- Pd6Ga6Al2Cd [R-3]: DFT (PBEsol) enthalpy of mixing ΔH_mix from the P-3m1 end members Pd2Ga2Al and Pd2Ga2Cd -0.597 meV per atom